Computed values

When CdHgZnS3 (Imm2, no. 44) is calculated with Stillinger-Weber (force field) (remark: without LO-TO splitting), the highest zone-center phonon is 442 cm⁻¹. When a 2D slab of Mo2S3Se (Pm, no. 6) (number of layers: 4) is calculated with r2SCAN+D3(BJ) (remark: doubtful), the electron affinity is 5.8 eV. When Pt2In3Al (Cmmm, no. 65) is calculated with GGA-PBEsol, the density of states within about 0.4 eV of the Fermi level is 0.394 states/eV per atom. When a neutral missing S atom (4-fold site) in nickel gallium sulfide (C2/m, no. 12) (28 atoms per supercell) is calculated with rev-vdW-DF2, the mean outward shift of the defect site's first shell of neighbours is -0.329 Å and the largest shift of a host atom is 1.347 Å. When ReWS2Se2 (Pm, no. 6) is calculated with DFT-LDA, the theoretical band gap is 0.0 eV. We ran HSE06@PBE on a (100) slab of SnSiO4 (P-421m, no. 113) (d_slab = 4.5 Å) and found that its ionization energy is 9.3 eV. As measured, BPO4 (I-4) has a = 4.334 Å (high-cristobalite type). We ran r²SCAN on cristobalite-type boron phosphate (I-4, no. 82) and found that its lattice constant a is 4.355 Å and its lattice constant c is 6.662 Å. When a (100) slab of Zn3S2Se (Imm2, no. 44) (d_slab = 7.6 Å) is calculated with DFT-LDA, the electron affinity is 3.8 eV. When a neutral B interstitial defect in Hf3Ge2 (P4/mbm, no. 127) (30 atoms per supercell) is calculated with GGA-PBE, the density of states within about 0.4 eV of the Fermi level is 0.559 states/eV per atom. We ran HSE on a 2D slab of Cu2Bi2Al2S3Cl8 (P63/m, no. 176) (number of layers: 2) and found that its ionization energy is 7.0 eV. When a neutral missing Al atom in normal spinel magnesium aluminum oxide (28-atom host supercell, chemical potentials taken from the elemental phases) is calculated with SevenNet-0 (machine-learned potential), the formation energy is 11.7 eV. When a neutral Se-on-S antisite defect (next to 3 Zr) in ZrPtS2Se2 (P3m1, no. 156) (24-atom host supercell, chemical potentials taken from the elemental phases) is calculated with PET-OMat-S (machine-learned potential) (remark: doubtful: it includes the strain energy of another functional's geometry), the formation energy is 0.4 eV. We ran MACE-MPA-0 (machine-learned potential) on ScCuP2 (P4/nmm, no. 129) and found that its formation energy is -0.8 eV per atom. We ran DFT-LDA on a 2D slab of AgSbBr4 (P2/m, no. 10) (layer count 1) and found that its theoretical smallest direct gap is 1.303 eV. When a substitutional Bi impurity at the Sn site (site 2 of 2) in PbSn2O3 (P4/nmm, no. 129) (1-in-8 replacement) is calculated with GGA-PBEsol (remark: doubtful: it includes the strain energy of another functional's geometry), the substitution energy is 1.3 eV. We ran GGA-PBEsol on a (111) film of CoSi2 (about 9 Å thick) and found that its lattice constant a is 3.766 Å, its mean distance to the nearest neighbour is 2.287 Å and its height between the outermost atoms is 7.481 Å. Experimentally, Al0.5In0.5N (alloy, wurtzite, P63mc) has an optical gap of 2.56 eV (film, sputtered on sapphire, degenerate n-type 10^20-10^21 cm-3, Burstein-Moss shifted). When the (010) surface of InAlN2 (Pmc21) (11.5 Å film) is calculated with HSE06@PBE, the theoretical band gap is 2.1 eV. We ran HSE on a (100) slab of Pb5S4Se (I4/mmm, no. 139) (d_slab = 4.2 Å) and found that its theoretical smallest direct gap is 2.512 eV. We ran GGA-PBEsol on LiSbTe2 (P-3m1, no. 164) and found that its lattice constant a is 4.265 Å, its lattice constant c is 6.969 Å, its density is 5.807 g/cm³, its mean distance to the nearest neighbour is 2.992 Å and its shortest distance between two atoms is 2.967 Å. When a sheet of PbSnS2 (P21/m) (2 layers) is calculated with rev-vdW-DF2, the mean distance to the nearest neighbour is 2.661 Å, the height between the outermost atoms is 8.599 Å and the mean spacing of the layers is 5.657 Å. Measurements on bulk Ga2Se3 (β, Cc) find a band gap of 1.96 eV (300 K, indirect, electroabsorption). We ran HSE06@PBE on a (010) slab of beta-digallium triselenide (Cc, no. 9) (d_slab = 17.5 Å) and found that its theoretical band gap is 2.1 eV. When BiSbTe4 (C2/m, no. 12) is calculated with GGA-PBEsol, the lattice constant a is 6.951 Å, the lattice constant b is 4.578 Å, the lattice constant c is 11.85 Å, the density is 7.408 g/cm³, the mean distance to the nearest neighbour is 3.080 Å and the β of the conventional cell is 90.56 °. When a neutral P-on-Al antisite (site 2 of 5) in Al5P4As (R3m) (70-atom cell, from the pure elements) is calculated with GGA-PBE, the formation energy is 2.7 eV. We ran PBE+D3(BJ) on a substitutional Bi impurity at the Te site in HfSTe (P3m1, no. 156) (1-in-9 replacement) and found that its density of states within about 0.4 eV of the Fermi level is 0.286 states/eV per atom. When La2BiO2 (I4/mmm) is calculated with GGA-PBE (remark: doubtful), the density of states within about 0.2 eV of the Fermi level is 0.161 states/eV per atom. In experiments on HfO2 (phase not stated), the electron affinity is 2.7 eV. When a (001) slab of hafnia (Pbca, no. 61) (d_slab = 5.1 Å) is calculated with optB88-vdW, the electron affinity is 4.4 eV. We ran r²SCAN on the (010) surface of Ta2O5 (Cmmm) (6.6 Å film) and found that its ionization energy is 5.9 eV. Experimentally, undoped BiCuSeO (ZrSiCuAs type, P4/nmm) has a band gap of 0.8 eV (approximate). When a neutral missing Cu atom in BiCuSeO (P4/nmm, no. 129) (32 atoms per supercell) is calculated with GGA-PBE, the theoretical widest gap near the Fermi level is 0.416 eV and the theoretical gap between filled and empty levels is 0.000 eV. When a (110) slab of Ga2SbBi (I-42d, no. 122) (d_slab = 4.5 Å) is calculated with GGA-PBE, the mean distance to the nearest neighbour is 2.680 Å, the distance between the film's outermost nuclei is 3.000 Å and the shortest distance between two atoms is 2.649 Å. We ran GGA-PBEsol on a (100) slab of cobalt monophosphide (Pnma, no. 62) (d_slab = 7.5 Å) and found that its surface energy is 2.4 J/m². When a (100) slab of Cd2SeS (Pmn21, no. 31) (d_slab = 6.4 Å) is calculated with HSE06@PBE, the electron affinity is 3.9 eV. We ran BLYP on Ta2NbN3 (P-6, no. 174) and found that its density of states within about 0.4 eV of the Fermi level is 0.124 states/eV per atom.